Calculated properties

Formula, Space group, System, expt., Theory, Calculated bandgap energy [eV]
orthorhombic PtSi, Pnma, "+2% uniaxial strain along [010], other dimensions held", "unstrained PtSi (B31, Pnma): band gap 0 eV (a metal, no gap)", revPBE, 0.00